Calculated properties

We ran r2SCAN+rVV10 shifted to the HSE06 gap on Rb2MnSeS2 in C2/m and found that its calculated offset of the absorption onset above the band gap is 0.09 eV and its lowest photon energy with direct absorption coefficient α_dir ≥ 10 μm⁻¹ is 1.17 eV. We ran r2SCAN shifted to the HSE06 gap on CaAg2RuF8 in P2/m and found that its calculated offset of the absorption onset above the band gap is 0.02 eV, its lowest photon energy with direct absorption coefficient α_dir ≥ 10 μm⁻¹ is 2.20 eV, its 589 nm absorption coefficient due to k-conserving transitions is 0.00 per μm and its ideal solar cell efficiency for a 0.5 μm thick absorber with direct absorption only is 19.3 %. We ran r2SCAN shifted to the HSE06 gap on AgCuSe in Cmcm and found that its calculated offset of the absorption onset above the band gap is 0.41 eV, its lowest photon energy with direct absorption coefficient α_dir ≥ 10 μm⁻¹ is 1.54 eV, its 589 nm absorption coefficient due to k-conserving transitions is 13 per μm and its ideal solar cell efficiency for a 0.5 μm thick absorber with direct absorption only is 19.6 %. When Ba3Ti2VO9 in C2/m is calculated with r2SCAN+U shifted to the HSE06 gap, the calculated offset of the absorption onset above the band gap is 1.15 eV, the lowest photon energy with direct absorption coefficient α_dir ≥ 10 μm⁻¹ is 3.70 eV, the 589 nm absorption coefficient due to k-conserving transitions is 0.00 per μm and the ideal solar cell efficiency for a 0.5 μm thick absorber with direct absorption only is 1.2 %. When TmSc2In3Se6 in C2/m is calculated with r2SCAN+rVV10 shifted to the HSE06 gap (remark: 4f levels left out), the calculated offset of the absorption onset above the band gap is 1.11 eV, the lowest photon energy with direct absorption coefficient α_dir ≥ 10 μm⁻¹ is 2.29 eV, the 589 nm absorption coefficient due to k-conserving transitions is 5.6 per μm and the ideal solar cell efficiency for a 0.5 μm thick absorber with direct absorption only is 7.7 %. When NaBaNbSe4 in P21/m is calculated with r2SCAN+rVV10 shifted to the HSE06 gap, the calculated offset of the absorption onset above the band gap is 0.30 eV, the lowest photon energy with direct absorption coefficient α_dir ≥ 10 μm⁻¹ is 2.74 eV, the 589 nm absorption coefficient due to k-conserving transitions is 0.00 per μm and the ideal solar cell efficiency for a 0.5 μm thick absorber with direct absorption only is 11.1 %. When AgNpBr6 in C2/m is calculated with r2SCAN+rVV10 shifted to the HSE06 gap, the calculated offset of the absorption onset above the band gap is 0.37 eV, the lowest photon energy with direct absorption coefficient α_dir ≥ 10 μm⁻¹ is 1.29 eV, the 589 nm absorption coefficient due to k-conserving transitions is 1.8 per μm and the ideal solar cell efficiency for a 0.5 μm thick absorber with direct absorption only is 20.4 %. We ran r2SCAN shifted to the HSE06 gap on Pa3PuN7 in Cmcm and found that its calculated offset of the absorption onset above the band gap is 0.34 eV, its lowest photon energy with direct absorption coefficient α_dir ≥ 10 μm⁻¹ is 2.30 eV, its 589 nm absorption coefficient due to k-conserving transitions is 2.4 per μm and its ideal solar cell efficiency for a 0.5 μm thick absorber with direct absorption only is 22.2 %.